{"formula": "amorphous InGaZnO4 cooled from the melt at 270 K/ps", "case": "O atom (bonded to 1 In, 1 Ga and 1 Zn; 3.16 Å from the defect) at interstitial H (charge -1; as H on metal; nearest metals Zn at 1.6 Å, Ga at 2.4 Å, Ga at 2.6 Å, Zn at 3.3 Å and Zn at 3.4 Å)", "xc": "HSE06 on r2SCAN geometries", "remark": "such values missed their lab check; a learned potential made the glass; usually not the lowest form at this charge; includes a lasting rearrangement of the glass", "¹⁷O quadrupole coupling C_Q (eQV_zz/h) [MHz]": 5.37}
{"formula": "OH-terminated amorphous SiO2 (4.1 OH nm⁻²)", "case": "reaction [C4H12NSi]* + Mo(CO)6 → [C4H12NSi]Mo(CO)5* + CO at a full inhibitor layer of bis(dimethylamino)dimethylsilane (bound by SiMe2(NMe2)2 + H* → SiC4H12N* + C2H7N; 2.1 per nm²), 1.45 nm² periodic slab model", "xc": "rev-vdW-DF2//r2SCAN+rVV10", "remark": "not checked against measurements; one patch of a glass that a learned potential made; the slab has a lower form", "apparent activation energy relative to the separated reactants [eV]": 1.10, "activation energy E_a referenced to the adsorbed state [eV]": 1.55, "adsorbed-product state energy with respect to the isolated reactants [eV]": 0.40, "reaction energy from the separated reactants to the separated products [eV]": 0.41}